DFT results

Within r²SCAN, Na7EuGa6AlGe5O24B2H8 in P1, #1 is found to have a bulk modulus B0 of 51 GPa.

Within HSE, HgSb2F12 in R-3 is found to have a theoretical electronic band gap of 5.16 eV.

Within r²SCAN, Mn4AgSe8 in F-43m, #216 is found to have a modulus of rigidity of 16 GPa and a modulus of elasticity in tension of 44 GPa.

Within r²SCAN, MgBe2N2 in P63/mmc is found to have a ρ_calc of 3.04 g cm⁻³, a decomposition energy (negative if stable) of 77 meV/atom and an E_coh per atom of 4.91 eV/atom.

Within r²SCAN, a Zn2Co7(001) slab in C2/m, #12 (slab: large) is found to have an O adsorption energy (r2SCAN) of 0.12 eV.

Hf7PdO16 in Cc, #9 was studied in r²SCAN, where its net spin moment equals 0.00 μB/atom.

The (110) surface of V2MnB2 in P4/mbm (no spin) was studied in r²SCAN, where its surface energy σ equals 3.95 J m-2.

NbMnLa2O6 in P21/c, #14 was studied in r²SCAN, where its ρ_calc equals 6.52 g cm⁻³, its decomposition energy (negative if stable) equals 64 meV/atom and its E_coh per atom equals 6.58 eV/atom.